Simulation summary

Task: estimate the SevenNet-l3i5 (machine-learned potential) result for GaAl3C2O2 (Fmm2).
Answer: V/N 11.8 Å³/atom

Task: estimate the SCAN+rVV10 result for Ga4AsPSb2 (I-4).
Answer: enthalpy of formation -0.24 eV per atom

Q: What does HSE06 give for Al4SbBi3 (P-43m)?
A: The wavenumber of the lowest-lying optical phonon at the Brillouin zone centre (negative if imaginary) is 47.69 cm-1.

Q: What does PBEsol give for CaMg2NBi (P4/mmm)?
A: The GH is 53.58 GPa, the VRH Young's modulus is 127.9 GPa, the C11 is 125.1 GPa, the C12 is 61.17 GPa, the C13 is 28.56 GPa and the C33 is 140.8 GPa.